Computed values

SiC (4H polytype, (0001) surface, each top Si singly H-terminated), etch step (*C)2SiF2 + HF(g) → (*C)SiF3 + *CH (HF breaking the Si-C back bond; once the site has reacted with 1 HF), simulation cell of 0.98 nm² by rev-vdW-DF2//r2SCAN+rVV10 (remark: not checked against measurements; on the hexagonally stacked one of this polytype's two terraces; other bonds change too) -> product energy minus the sum of the isolated reactant energies -0.75 eV
an extra F atom in amorphous Ta2N, mean over cells, without zero-point energy by PBEsol on rescaled r2SCAN geometries (remark: not checked against measurements; a cell of the glass isn't fully settled; for H in metallic glasses such barriers are mostly above the measured ones; a learned potential made the glass) -> permeation activation energy EP per atom with respect to F₂ gas -0.75 eV
reaction C₂H₅* → CH₃CH* + H* on Ru/Si-terminated CsCl-type RuSi(110) by rev-vdW-DF2 (remark: not checked against measurements) -> reaction energy with each species adsorbed separately 0.38 eV
gas-phase reaction C6H5NH2 + Si(OCH3)(OSiH3)3 → CH3OH + Si(OSiH3)3(NHC6H5), second reactant: a molecular model of a methoxy group; surface modeled: silica by PW6B95-D3(BJ)//ωB97X-D3(BJ) (remark: not checked against measurements) -> activation enthalpy ΔH‡ at 298 K for the singlet pathway from isolated reactants 117.2 kJ/mol
amorphous oxide with a metal composition of In:Ga:Zn = 1:1:4, Ga atom (with a share of the trapped electrons; neighbours O at 2.01, 2.03 and 2.05 Å; nearest metal Zn at 2.62 Å; 1.45 Å from the defect) at an O vacancy (charge 0; the missing O was bonded to 1 In, 1 Ga and 1 Zn; nearest metals Ga at 1.4 Å, Zn at 1.5 Å, In at 2.8 Å, Ga at 3.3 Å and Zn at 3.5 Å) by r²SCAN (remark: not checked against measurements; a learned potential made the glass; with the core hole its sign may differ) -> Ga 1s XPS binding energy shift (initial-state approximation) referenced to the mean of all Ga sites in the defect-free film 0.32 eV, initial-state Ga 1s core-level binding energy shift relative to the same atom in the defect-free structure 0.15 eV
fcc calcium metal by HSE06 (remark: not checked against measurements) -> combined area of the spin-up and spin-down Fermi surfaces 23.7 Å⁻², vF (Fermi-surface average) 7.00 ×10⁵ m/s, density of states at the Fermi level 1.00 states/(eV atom)
free-standing (100) slab of monoclinic (P21/c) HfO₂ with 6 cation layers, each surface carrying 1 added H₂O per 27 Å² by r2SCAN+rVV10 (remark: not checked against measurements) -> ⟨q_Bader⟩ of cations in cation layer 1 (surface layer = 1, average of both faces) 2.62 e, ⟨q_Bader⟩ of cations in cation layer 2 (surface layer = 1, average of both faces) 2.65 e, ⟨q_Bader⟩ of cations in cation layer 3 (surface layer = 1, average of both faces) 2.65 e
non-crystalline SiO₂ on the (010) plane of beta-phase Ga₂O₃, mean line of the regular O atoms inside the amorphous SiO2 in a stack by r2SCAN ΔSCF on HSE06 geometries (remark: one small model of the interface; includes this model's interface dipole) -> core-level O 1s binding energy (from the valence band maximum of β-Ga2O3, calibrated to one measured line) 529.78 eV
gaseous WF2Cl⁻, triplet, anion of: chlorodifluorotungsten by ωB97X-D3(BJ) -> harmonic wavenumber of normal mode 1 of 6 in order of increasing frequency 88 cm-1, harmonic wavenumber of normal mode 2 of 6 in order of increasing frequency 117 cm-1, harmonic wavenumber of normal mode 3 of 6 in order of increasing frequency 131 cm-1, harmonic wavenumber of normal mode 4 of 6 in order of increasing frequency 358 cm-1, harmonic wavenumber of normal mode 5 of 6 in order of increasing frequency 612 cm-1, harmonic wavenumber of normal mode 6 of 6 in order of increasing frequency 617 cm-1
the gas-phase dissociation WF5(OH)⁺ → WF5 + OH⁺ by ωB97M-V//ωB97X-D3(BJ) (remark: not checked against measurements) -> energy of dissociation at 0 K 5.05 eV
gas-phase reaction Al(CH3CH(CH2)CH3)2Cl → Al(CH3CH(CH2)CH3)(CH3)Cl + CH3CHCH2 by rev-vdW-DF2//PBE0-D3(BJ) (remark: the same calculation in ωB97M-V missed its lab check on main-group barriers) -> single-step activation enthalpy at 298 K 129.4 kJ/mol
amorphous In-Ga-Zn oxide (In:Ga:Zn = 3:1:1), Ga atom (bonded to 4 O and 1 H; to 4 O without the defect; 2.12 Å from the defect) at interstitial H (charge -1; as H on metal; nearest metals Ga at 1.6 Å, Ga at 2.1 Å, Ga at 3.1 Å, In at 3.2 Å and In at 3.2 Å) by r²SCAN (remark: such values missed their lab check; a learned potential made the glass; usually not the lowest form at this charge) -> nuclear quadrupole coupling constant C_Q of ⁷¹Ga -16.0 MHz, EFG asymmetry parameter η 0.60
Pt in place of one Ir atom 0.6 Å below the Si-terminated IrSi(011) surface, axes b < a < c by RPBE on rescaled rev-vdW-DF2 geometries (remark: the same calculation in rev-vdW-DF2 missed its lab check on pure metals) -> substitution energy of Pt for Ir relative to bulk Pt and bulk Ir -0.41 eV, segregation energy relative to the equivalent site 3.5 Å below the surface (negative if this site is favored) -0.13 eV
monoclinic ZrO₂(-111), hydroxylated (4.5 bridging OH per nm²), reaction O-H* + hexyne → O-(hexyne·H)* (hexyne = 3-hexyne), A = 1.33 nm² per cell by rev-vdW-DF2//r2SCAN+rVV10 (remark: r2SCAN+rVV10 missed its lab check on barriers; a lower path may exist) -> energy barrier with respect to the adsorbed state 1.10 eV, apparent barrier (transition state vs. separated reactants) 0.43 eV
zinc-blende SiGe (F-43m), vacancy of Si, an ordered alloy, charge -2, spin 1, about C3v symmetry, nucleus: Ge with 3 Si at 2.41 to 2.44 Å, with the most spin, mean of 3 alike by PBEsol on HSE06 geometries (remark: the ground state is unsure; the isotropic part lacks core polarization) -> isotropic ⁷³Ge hyperfine constant -83.9 MHz, anisotropic ⁷³Ge hyperfine coupling constant b (A∥ = a + 2b) -4.32 MHz
Ni3Al (Pm-3m), interstitial H, most stable site, H next to 6 Ni, H taken from H2 gas by r2SCAN+rVV10 on rescaled r2SCAN geometries (remark: not checked against measurements; run without spin, though r2SCAN would give the crystal moments) -> heat of solution without zero-point correction -0.51 eV, solution energy including r2SCAN zero-point energy -0.48 eV
one Si atom replacing C in the vicinity of the SiO₂/4H-SiC(1-100) interface, 0.2 Å into the amorphous SiO2 from interface 1, at a site bonded to 1 O + 3 Si, Fermi level at the VBM of 4H-SiC, against Si and graphite by HSE06 (remark: one site in one model; includes a wider rearrangement of the stack; not checked against measurements) -> defect formation energy in charge state +2 0.29 eV
germanium (100) surface, initially bare with p(2×2) buckled dimers, with 7.8 × 10¹⁴ F atoms/cm² adsorbed, reaction 1/2 F2(g) → F(surface), surface area of 1.28 nm² per cell by rev-vdW-DF2//r2SCAN+rVV10 (remark: r2SCAN+rVV10 missed its lab check on metals; a rebuilt layer, which a real surface needn't reach) -> cumulative average reaction energy up to this coverage, starting from zero -3.42 eV, mean energy change of the reaction on going from 6.2 nm⁻² to this coverage -3.33 eV
polar orthorhombic (Pca21) ZrO₂ with Ba on 3.12% of the cation sites and compensating vacancies on 1.56% of the O sites, (001) film with εxx = εyy = +3% in the film plane, one quasirandom Zr₃₁BaO₆₃ supercell, monodomain, index 1 for the long axis, index 3 for the polarization direction relative to fluorite by r2SCAN+rVV10 (remark: not checked against measurements) -> elastic stiffness coefficient c11 (Voigt notation) 129 GPa, elastic stiffness coefficient c22 (Voigt notation) 300 GPa, elastic stiffness coefficient c33 (Voigt notation) 306 GPa, elastic stiffness coefficient c23 (Voigt notation) 88 GPa, elastic stiffness coefficient c13 (Voigt notation) 34 GPa, elastic stiffness coefficient c12 (Voigt notation) 11 GPa
amorphous oxide with a metal composition of In:Ga:Zn = 1:1:2, Ga atom (neighbours O at 1.81, 1.88 and 1.88 Å; H at 1.56 Å; nearest metal Zn at 2.71 Å; 1.56 Å from the defect) at interstitial H (charge -1; as H on metal; nearest metals Ga at 1.6 Å, Zn at 1.9 Å, Zn at 2.3 Å, In at 3.0 Å and Zn at 3.2 Å) by LAK ΔSCF on r2SCAN geometries (remark: not checked against measurements; a learned potential made the glass; usually not the lowest form at this charge; includes a lasting rearrangement of the glass; without the cell's charged background, about 0.2 eV higher per unit of positive charge) -> gallium 2p core-level binding energy minus its mean value in the film without defects 0.18 eV
amorphous oxide with a metal composition of In:Ga:Zn = 4:1:1, In atom (bonded to 5 O; to 6 O without the defect; 2.27 Å from the defect) at an O vacancy (charge 0; the missing O was bonded to 3 In and 1 Ga; nearest metals Ga at 1.5 Å, In at 1.8 Å, In at 2.3 Å, In at 2.8 Å and In at 3.8 Å) by r²SCAN (remark: not checked against measurements; a learned potential made the glass; with the core hole its sign may differ) -> In 1s XPS binding energy shift (initial-state approximation) referenced to the mean of all In sites in the defect-free film 0.75 eV, initial-state In 1s core-level binding energy shift relative to the same atom in the defect-free structure 0.17 eV
SiH on Pt(111), in-plane cell area 1.29 nm² by r2SCAN+rVV10//rev-vdW-DF2 -> average formation energy per adsorbate at a coverage of 0.8 nm⁻², relative to gas-phase SiH₄ and H₂ -2.57 eV, average formation energy per adsorbate at a coverage of 2.3 nm⁻², relative to gas-phase SiH₄ and H₂ -2.45 eV, average formation energy per adsorbate at a coverage of 4.7 nm⁻², relative to gas-phase SiH₄ and H₂ -2.48 eV, average formation energy per adsorbate at a coverage of 5.4 nm⁻², relative to gas-phase SiH₄ and H₂ -2.40 eV
bare Ru(0001), reaction AlMe2(OiPr) → AlMe(OiPr)* + Me* (AlMe2(OiPr) = isopropoxodimethylaluminium) at a full inhibitor layer of bis(dimethylamino)dimethylsilane (bound by SiMe2(NMe2)2 → SiC6H17N2* + ½ H2; 1.9 per nm²), 1.57 nm² cell by rev-vdW-DF2//r2SCAN+rVV10 (remark: not checked against measurements; from a constrained structure, not a true saddle; the inhibitors move aside, over an unknown barrier; the top may be a constrained point on the way into the layer) -> apparent barrier (transition state vs. separated reactants) -0.28 eV
α-Al₂O₃ with a fluorinated (0001) facet carrying bridging fluorine at an areal density of 15.3 nm⁻², surface F atom (bonded to O of the adsorbate; 1.4 Å above the adsorbate-free surface's top heavy atom) beside reacted atomic O (turned into FO (with F from the slab, on Al)), coverage = 0.73/nm2 by r2SCAN ΔSCF on r2SCAN+rVV10 geometries (remark: its lab check passed, but had no case like this; other products may be lower; less sure, as electrons probably drifted into a level that the hole pulls down) -> F 1s BE (vs. E_vac of the adsorbate-free surface, one-point calibration to experiment) 692.79 eV
HF attack on the phosphosilicate glass (PSG) model cluster SiF₃-OPO(OH)₂ in water with rupture of the Si–O bond, 3 added explicit waters, c(etchant) = 1 mol/L, along the associative path by ωB97M-V/SMD//B3LYP-D4 (remark: this method missed its lab check) -> ΔE(IM3, adduct) relative to separated reactants -89.3 kJ/mol, electronic energy of the fourth transition state relative to the separated reactants (Si-O breaks and H transfer) -83.6 kJ/mol, ΔE_elec of the product complex vs. separated reactants -105.6 kJ/mol
clean Si(001)-(2×1) surface with rebonded SB step edges, reaction SiH2Cl2(g) → SiHCl2* + H* (dissociative adsorption) at two neighbouring rebonded atoms at a step's foot (bare Si and bare Si), A = 4.73 nm² per surface cell by r2SCAN+rVV10 (remark: a structure isn't fully relaxed; the steps were kept buckled, though a level form with spins is lower in some methods) -> formed Si-Si bond length in the final state (FS) 2.33 Å, H-Si bond length of the newly formed bond in the product 1.49 Å
gas-phase reaction cyclo[CHCHCHCHCHCHCHCH] → cyclo[CCHCHCCHCHCHCH] + H2 by r2SCAN+rVV10//PBE0-D3(BJ) (remark: the same calculation in ωB97M-V missed its lab check on main-group barriers) -> single-step activation enthalpy at 298 K 433.7 kJ/mol
orthorhombic LuB₂C (Pbam, #55), structure optimized with r2SCAN, axes chosen so that b > a > c by r2SCAN+SOC + Boltzmann transport with a constant mean free path (remark: not checked against measurements) -> orbital magnetoresistance with the field perpendicular to the current (three-axis average, field × mean free path = 100 T nm) 3.2 %, orbital magnetoresistance with the field perpendicular to the current (three-axis average, field × mean free path = 1000 T nm) 64 %, longitudinal orbital MR ratio [ρ(B) − ρ(0)]/ρ(0) at Bℓ = 100 T nm, three-axis mean 0.62 %, longitudinal orbital MR ratio [ρ(B) − ρ(0)]/ρ(0) at Bℓ = 1000 T nm, three-axis mean 14 %
HCHO adsorbed on Al/Co-terminated CoAl(110) by r2SCAN+rVV10//rev-vdW-DF2 (remark: the same calculation in rev-vdW-DF2 missed its lab check; the slab's lower magnetic state isn't used) -> ΔE_ads (negative for stable adsorption) -2.10 eV, energy of formation from CH₄(g), H₂O(g) and H₂(g) 0.51 eV
[Mn(H₂O)₆]²⁺ + H₃SiO₄⁻ = [Mn(H₃SiO₄)(H₂O)₅]⁺ + H₂O (aqueous), ligand, in any protonation state: silicate by r2SCAN-D4/SMD//B3LYP-D4 with no outer waters (remark: the same calculation in ωB97M-V/SMD missed its lab check; the method's mean absolute error on like measurements is 8.8 log units) -> log10 of the stability constant at 25 °C 10.2
amorphous Si3N4 with 4.3 NH2 and 4.3 NH per nm², etch step (*N)3Si(NH2) + HF(g) + HF(g) → (*N)2SiF(NH2) + *NH + HF(g) (HF breaking the Si-N back bond, with a second HF as the proton's relay), initial Si site coordination: 4 N at 1.73/1.73/1.79/1.79 Å, A_cell = 1.16 nm² by RPBE//r2SCAN+rVV10 (remark: not checked against measurements; one patch of a glass that a learned potential made; one site of one small amorphous model; the surface is metastable, as it has a lower form) -> co-adsorption energy of both molecules before reaction (negative if bound) -1.11 eV, most favorable ΔEr among the sites examined, with reactants and products both at infinite separation -1.65 eV
Si₂₇C₁₈O₄₅H₅₄ model of organosilicate glass (SiCOH) with a methyl-to-silicon ratio of 2:3, reaction Si-O + HF → Si-F + H-O of one molecule with one Si-O bond, pristine network before the molecule arrives, at one representative 1.61 Å bond from the attacked Si in its SiO4 unit to the leaving O, which bridges 2 Si at 145° by r2SCAN+rVV10 (remark: the glass is a bond-switching model) -> QTAIM charge of the attacked Si center 3.27 e, Bader charge of the leaving oxygen -1.64 e